DFT-PBEsol run on migration of Au atoms through the bulk iridium lattice (remark: the same calculation in r2SCAN missed its lab check) finished: energy of substitutional Au relative to the lowest-energy Au configuration there = 0.00 eV, energy difference between the substitutional Au–vacancy pair on Ir sites and the most stable state of Au there = 1.57 eV